bulk Janus 3R-MoSSe, atomically thin sheet, 3-layer slab; HSE06@PBE (remark: doubtful); electron affinity 3.2 eV